near-interface V_Ge in a SiO₂/Si₀.₇₅Ge₀.₂₅(110) stack (Si₀.₇₅Ge₀.₂₅ strained to the Si lattice), 6.8 Å deep in Si₀.₇₅Ge₀.₂₅ from interface 1, site coordinated by 1 Ge and 3 Si / r²SCAN (remark: one site in one model; one charge is only metastable; a nearby site is lower; a lower state of another sort isn't counted; not converged with the cell's size; the same calculation in HSE06 missed its lab check) / E(+1/0) − EV, with EV of Si₀.₇₅Ge₀.₂₅: -0.36 eV